DFT results

With HSE06 hybrid DFT, we obtain for an In vacancy near the interface of HfO2 on In-terminated InAs(001) (0.2 Å into the InAs from interface 2, the lower cation-terminated (001) face of InAs against HfO2, at a site bonded to 2 As + 3 O) (remark: one site in one model; one charge is only metastable; includes a wider rearrangement of the stack; the defect moves or rebonds away from this site; this method missed its lab check) a trap energy E_T − E_v in InAs band-edge reference, vertical transition -2 → -1 of 0.35 eV, an energy gained by relaxing the defect in charge state -1 from the geometry of charge state -2 of 0.33 eV and a mass-weighted displacement ΔQ between charge states -1 and -2 of 5.6 amu^½ Å. Calculations on the reaction Na-O + NH3 → Na-NH2 + H-O of one molecule with one Na-O bond in amorphous Na2Si2O5 network (at one typical 2.24 Å bond of the attacked NaO5 unit, leaving-group O attached to 1 Si and 3 Na, its other bonds at 86°, 116° and 120° to this one) with r2SCAN+rVV10 (remark: not checked against measurements; a learned potential made the glass; other bonds change too; the search is unsure in glasses with a metal; includes a lasting rearrangement of the glass) yield a pre-reactive complex energy relative to the separated reactants (free molecule and empty glass) of 0.06 eV. Calculations on water attack on the SiN_x model cluster Si(NH2)3-NH2 in the aqueous phase with rupture of the Si–N bond (microsolvated by 2 additional waters, in pure water, associative channel) with ωB97M-V/SMD//B3LYP-D4 (remark: this method missed its lab check; the change with temperature is unreliable; ωB97M-V's Si-N barriers are far below those from measured etch rates) yield a Δ‡G at 80 °C (greatest increase from the reactants or any preceding local minimum) of 89.1 kJ/mol, a log10 of the per-bond transition state theory rate in s⁻¹ at 80 °C in pure H2O of -0.3, a Δ‡G at 160 °C (greatest increase from the reactants or any preceding local minimum) of 102.5 kJ/mol and a log10 of the per-bond transition state theory rate in s⁻¹ at 160 °C in pure H2O of 0.6. With HSE06 hybrid DFT, we obtain for fluorine substituting for oxygen in amorphous indium gallium zinc oxide (In:Ga:Zn = 3:2:1) (site average) (remark: a learned potential made the glass; not checked against measurements; some of the neutral vacancies are shallow in r2SCAN, and may ionise in a larger cell) a Fermi level, counted upwards from the conduction band minimum, at which the ion takes two electrons and parts into a neutral O vacancy and a distant ion (charge +1) of 0.70 eV. With r2SCAN meta-GGA, we obtain for Rh on the Ga site in beta-gallium oxide (space group C2/m) (6-fold O-coordinated Ga site, mean distance 2.00 Å, total magnetic moment 2 μB for q = +2 and 1 μB for q = +1) (remark: one charge would lose its carrier to a band; such barriers missed their lab check, and real ones can be far lower) an electron capture barrier E_b (classical, CCD, initial charge state q = +2) of 2.23 eV. With DD-r2SCAN, we obtain for the complex formed by B on the Mg site and Li on the Mg site in rock-salt magnesium oxide (lowest formation energy configuration for each q) (remark: the supercell may bias an open shell's anisotropy; not checked against measurements) a minimum eigenvalue of the elastic dipole tensor P(q = -1), electron chemical potential at the VBM (positive for a defect that expands the host) of -3.6 eV, an elastic dipole P_mid (intermediate eigenvalue, positive for outward expansion of the crystal), charge -1, E_F = VBM of -1.4 eV and a highest principal component of the elastic dipole tensor, P_max (charge state -1, Fermi level at the valence band maximum, positive for expansion of the host) of 8.2 eV. With HISS, we obtain for the complex formed by S on the O site and Zr on the Si site in low quartz (silica) (total spin moment of 1 μB in the +3 charge state and 0 μB in the +2 charge state, with a metastable structure in the +3 charge state) (remark: it has rearranged away from the named sites; an unsure charge correction; such values missed their lab check) a structural relaxation energy of the q = +3 state from the atomic positions of the q = +2 state of 1.23 eV, a Huang-Rhys parameter for charge state +3, from the relaxed geometry of charge state +2 of 32, an accepting-mode phonon energy ħΩ for charge state +3, along the +3/+2 configuration coordinate of 30 meV, a structural relaxation energy of the q = +2 state from the atomic positions of the q = +3 state of 1.43 eV, a Huang-Rhys parameter for charge state +2, from the relaxed geometry of charge state +3 of 36 and an accepting-mode phonon energy ħΩ for charge state +2, along the +3/+2 configuration coordinate of 33 meV. Calculations on SiH2(NHtBu)2 adsorbed on GaN(0001), with NH2 on three in four of the top Ga atoms and NH3 on the rest (molecularly adsorbed at 0.95 per nm²) with r2SCAN+rVV10 (remark: the slab has an unscreened polarization field) yield a sum of the net atomic Bader charges over the adsorbate of -0.02 e and an adsorption-induced change in vacuum level, ΔE_vac of -0.04 eV.